Calculated properties

formula & theory & remark & d$_{NN}$(Ti) at the step foot [angstrom] & absolute Hirshfeld spin moment at the foot of the step [μ_B] \\
\hline
a single Ta adatom at an A step (with a square microfacet) of Ti(0001) & DFT (PBEsol) & the adatom is metastable, as it's lower once it enters or rearranges the surface & 2.58 & 0.00 \\